Computed values

Calculations on an MFM capacitor at V = 0 (film: Pca21 ZrO$_{2}$ (001), both electrodes: TiN (111) with Ti termination) (8 cation planes thick, rock-salt TiN strained to fit the film, abrupt single-domain model, polarization counted from cubic fluorite, with 1/2 N added for each outermost cation at its top interface) with PBEsol on r2SCAN+rVV10 geometries (remark: not checked against measurements) yield a ΔE (P$_{up}$ state minus P$_{down}$ state) of -0.25 J/m2.